At the transition-state theory on r2SCAN+rVV10 level, HfCl4 adsorbed on TiN(111) slab with F adatoms filling all the positions that would continue the N sublattice (0.93 nm² cell) (remark: not checked against measurements) shows a Arrhenius activation energy of molecular desorption (250 °C) of 0.32 eV, a log10 of the prefactor of molecular desorption in s⁻¹ (250 °C) of 16.1, a log10 of the rate constant of molecular desorption in s⁻¹ (150 °C) of 12.3 and a log10 of the rate constant of molecular desorption in s⁻¹ (250 °C) of 13.0. According to transition-state theory on rev-vdW-DF2//r2SCAN+rVV10, butylphosphonic acid adsorbed on wurtzite CoO(0001) with 5.7 bridging OH per nm² (a model of cobalt's native oxide) (1.40 nm² cell) (remark: not checked against measurements; this method nearly closes the oxide's gap) has a Arrhenius activation energy of molecular desorption (250 °C) of 1.75 eV, a log10 of the rate constant of molecular desorption in s⁻¹ (150 °C) of 0.0, a log10 of the rate constant of molecular desorption in s⁻¹ (250 °C) of 4.0, a log10 of the rate constant of molecular desorption in s⁻¹ (350 °C) of 6.7 and a log10 of the rate constant of molecular desorption in s⁻¹ (450 °C) of 8.7. At the transition-state theory on optB88-vdW//r2SCAN+rVV10 level, Mo(C6H6)2 adsorbed on a full inhibitor layer of acetic acid (bound by AcOH + NH2* → C2H3O2* + NH3; 4.3 per nm²), less one molecule per cell, on amorphous Si3N4, surface groups: 4.3 NH2/nm² + 4.3 NH/nm² (1.16 nm² cell) (remark: not checked against measurements; a structure isn't fully relaxed; one patch of a glass that a learned potential made; the slab has a lower form; with estimated vibrations) shows a Arrhenius activation energy of molecular desorption (250 °C) of 0.92 eV, a log10 of the rate constant of molecular desorption in s⁻¹ (150 °C) of 5.5, a log10 of the rate constant of molecular desorption in s⁻¹ (250 °C) of 7.6 and a log10 of the rate constant of molecular desorption in s⁻¹ (350 °C) of 9.0. According to transition-state theory on optB88-vdW//r2SCAN+rVV10, bis(2,4-dimethylpentadienyl)ruthenium adsorbed on methyl-terminated amorphous SiO2 with residual OH (2.8 Si-CH3 and 1.4 OH per nm²), a model of SiOCH (1.45 nm² cell) (remark: not checked against measurements; one patch of a glass that a learned potential made; the slab may have a lower form) has a Arrhenius activation energy of molecular desorption (250 °C) of 1.02 eV, a log10 of the rate constant of molecular desorption in s⁻¹ (150 °C) of 5.9, a log10 of the rate constant of molecular desorption in s⁻¹ (250 °C) of 8.2, a log10 of the rate constant of molecular desorption in s⁻¹ (350 °C) of 9.8 and a log10 of the rate constant of molecular desorption in s⁻¹ (450 °C) of 10.9.